When AlGaIn8P6Sb4 (C2, no. 5) ([100], [010] shear strain component = +1.5%) is calculated with HSE03+SOC, the calculated bandgap is 0.35 eV.